carbon interstitial (C_i) in the vicinity of the SiO2–4H-SiC(11-20) interface, 0.9 Å into the 4H-SiC from interface 1, bonded to 1 C + 2 Si at charge +2, bonded to 1 C + 3 Si at charge -2, Fermi level at the VBM of 4H-SiC, against graphite by HISS (remark: one site in one model; a lower state of another sort isn't counted; the defect moves or rebonds away from this site; not checked against measurements) → formation energy (charge 0) 2.79 eV
CCN adsorbed on Al-terminated RuAl(100) by rev-vdW-DF2 (remark: this method missed its lab check) → formation energy (against CH4(g), NH3(g) and H2(g)) 3.75 eV
HCOO adsorbed on Rh(111) precovered with 6.0 Cl per nm², 1.01 nm² cell by rev-vdW-DF2 (remark: this method missed its lab check on clean surfaces) → formation energy (against H2O(g), CH4(g) and H2(g)) 1.42 eV, change in adsorption energy from the clean surface (positive if weaker) 0.29 eV
one added water molecule (whole or as two hydroxyls) in amorphous Ga-Zn oxide (Ga:Zn = 5:1), at a site beside a void where it rests at charge 0 as two hydroxyls, with O bonded to Ga at 1.90 Å, Ga at 1.93 Å, Zn at 2.18 Å, and O bonded to Ga at 1.89 Å, Fermi level at the conduction band minimum, against water vapour by HISS (remark: a learned potential made the glass; not checked against measurements, and a related check on crystals missed; without dispersion; one site in one model; includes a lasting rearrangement of the glass) → formation energy (charge 0) -0.85 eV
cyclic C(CHCH)CH(O)CHCHCHCH adsorbed on the Ru(10-15) surface by optB88-vdW//rev-vdW-DF2 (remark: the same calculation in rev-vdW-DF2 missed its lab check) → formation energy (against CH4(g), H2O(g) and H2(g)) 6.58 eV
MoH2Cp adsorbed on Mo/N-terminated β-Mo2N(001) by rev-vdW-DF2 (remark: this method missed its lab check) → formation energy (against Mo(s), CH4(g) and H2(g)) 3.68 eV
AlCpCl adsorbed on Al/Ni-terminated NiAl(110) by optB88-vdW//rev-vdW-DF2 (remark: the same calculation in rev-vdW-DF2 missed its lab check) → formation energy (against Al(s), CH4(g), HCl(g) and H2(g)) 3.08 eV
N on O's site in amorphous In-Ga oxide (In:Ga = 1:2), at an O site originally bonded to Ga at 1.83 Å, In at 2.06 Å, In at 2.15 Å, Fermi level at the conduction band minimum, against ½N2 and ½O2 by HSE06 (remark: a learned potential made the glass; not checked against measurements, and a related check on crystals missed; a single hole may be bound too weakly; one site in one model) → formation energy (charge 0) 4.49 eV
V_N near the SiO2/Si3N4 interface, 6.2 Å inside amorphous Si3N4 from interface 2, site with 3 bonds to Si, E_F set at E_V of amorphous Si3N4, exchange with N2 molecules by r2SCAN (remark: one site in one model; includes a wider rearrangement of the stack; not converged with the cell's size; not checked against measurements) → formation energy (charge +3) 2.95 eV
CH3CH(CH2)OH adsorbed on Mo(110) by RPBE//rev-vdW-DF2 (remark: the same calculation in rev-vdW-DF2 missed its lab check) → formation energy (against CH4(g), H2O(g) and H2(g)) 2.88 eV
SiH2OH adsorbed on Ru/Si-terminated CsCl-type RuSi(110) by RPBE//rev-vdW-DF2 (remark: the same calculation in rev-vdW-DF2 missed its lab check) → formation energy (against H2O(g), SiH4(g) and H2(g)) -1.43 eV
NH adsorbed on Al-terminated γ-TiAl(110) by r²SCAN+rVV10//rev-vdW-DF2 (remark: the same calculation in rev-vdW-DF2 missed its lab check; the slab's lower magnetic state isn't used) → formation energy (against NH3(g) and H2(g)) -1.08 eV